Computed values

compound & space group & case & functional & result \\
\hline
Fe6AlGe & P-6m2 & spins ferromagnetic & HISS & calculated electronic band gap 0.00 eV \\
SnCd4Se2Te3 & R3m & - & PET-MAD-S 1.6 (machine-learned potential) & Voigt–Reuss–Hill shear modulus 24.10 GPa; E_VRH 62.65 GPa; C11 83.18 GPa; C12 36.63 GPa; C13 37.02 GPa; C33 81.81 GPa \\
LiCu2TaSeS3 & Ima2 & - & MACE-MPA-0 (machine-learned potential) & bulk elastic modulus 23 GPa \\
TeAsCl & P3m1, No. 156 & - & LDA & m_e* 0.18 m0 \\